* C₆H₄AgN₃O₃ (P2₁/c): r²SCAN+rVV10 mean Bader basin volume (Ag) 20.4 Å³, mean Bader basin volume (C) 9.8 Å³, mean Bader basin volume (O) 15.1 Å³, mean Bader basin volume (N) 12.6 Å³, mean Bader basin volume (H) 5.9 Å³
* Cs2PaU2S6 (C2/m): DFT-HSE06 theoretical least direct gap 0.85 eV
* ordered SnTe<sub>0.8</sub>Se<sub>0.2</sub> (I4/mmm, no. 139): r²SCAN+rVV10 interband ε2 (0.5 eV) 17, interband ε2 (0.75 eV) 26, interband ε2 (1 eV) 42, interband ε2 (1.25 eV) 55, interband ε2 (1.5 eV) 63, interband ε2 (2 eV) 49
* Sr-Ti-Bi compound SrTi<sub>3</sub>Bi<sub>4</sub> (Fmmm, no. 69): r²SCAN+rVV10 resistivity times mean free path along worst axis 653 ×10⁻¹⁶ Ω m²